Calculated properties

cubic yttria, Si at the Y position neighboring Al at the Y position, C1 geometry, q = +1 | PBEsol at r2SCAN's lattice | mean distance from Si to 4 O neighbours (for the defect's Si): 1.694 Å | mean distance from Al to 2 O neighbours (for the defect's Al): 1.858 Å
ordered Hf0.5Zr0.5O2 (Pc, #7), Sr at the Hf position neighboring Si at the Hf position, polar orthorhombic polymorph, Hf/Zr ordered in alternate (001) layers, net charge -2, local symmetry C1 | r2SCAN | mean distance from Si to 4 O neighbours (for the defect's Si): 1.673 Å | net spin moment: 0 μB
bixbyite indium(III) oxide (Ia-3, #206), O interstitial neighboring Si at the In position, C1 geometry, q = +1 | r2SCAN | mean distance from Si to 4 O neighbours (for the defect's Si): 1.729 Å | bond length O-O (at the defect): 1.474 Å | net spin moment: 0 μB
B4 zinc oxide, Si at the Zn position neighboring Mg at the Zn position, defect charge +2, Cs point symmetry | RPBE at r2SCAN's lattice (remark: further local modes may be missing) | mean distance from Si to 4 O neighbours (for the defect's Si): 1.668 Å | mean distance from Mg to 3 O neighbours (for the defect's Mg): 1.939 Å